Computed values

Zr2N (P4_2/mnm) was studied in vdW-DF-cx, where its density of states within about 0.2 eV of the Fermi energy equals 0.515 states/eV per atom. a (001)-oriented MoGe surface (P2_13) (5.0 Å thick film) was studied in PBE, where its density of states within about 0.2 eV of the Fermi energy equals 0.523 states/eV per atom. A (10-10) film of MoP (roughly 14 Å in thickness, outermost P sites occupied by C) was studied in BLYP, where its density of states within about 0.2 eV of the Fermi energy equals 0.584 states/eV per atom. Within LDA, a (11-20)-oriented Ta3TiC3 surface (R3m) (7.7 Å thick film) is found to have a density of states within about 0.2 eV of the Fermi energy of 0.609 states/eV per atom. A sheet of CoTe2 (P-3m1) (2 layers) was studied in vdW-DF-C09, where its density of states within about 0.2 eV of the Fermi energy equals 0.661 states/eV per atom. Within r²SCAN, a (100) film of NbTa4C5 (thickness ≈ 9 Å, indexed as {211} in the underlying cubic cell, W substituted for the outermost Ta) is found to have a density of states within about 0.2 eV of the Fermi energy of 0.383 states/eV per atom. The (110) surface of TaC (F-43m) (15.3 Å film) was studied in LDA, where its density of states within about 0.2 eV of the Fermi energy equals 0.374 states/eV per atom. Within RPBE, a (10-10) film of NbTa2N3 (~14 Å thick, indexed on the ordered crystal's axes) is found to have a density of states within about 0.2 eV of the Fermi energy of 0.393 states/eV per atom.